crystal	case	theory	remark	segregation energy from the film center, negative if favorable [eV per Nd]
Pca2_1 Hf0.5Zr0.5O2 (001) slab in vacuum (6 cation layers)	polar along c, Hf and Zr alternating plane by plane, 1×2 supercell, 2 OH⁻ added to the positive end and 2 H⁺ added to the negative end of the polarization, 2 Nd replacing Hf and 1 missing O per 53 Å² cell, dopants placed in the outermost cation layer at the positive end	PBEsol on r2SCAN+rVV10 geometries	the same calculation in r2SCAN+rVV10 missed its lab check; includes a lasting rearrangement of the host; the doped film is only metastable with the dopants in the middle; includes a rearrangement of a face with the dopants in the middle	-0.512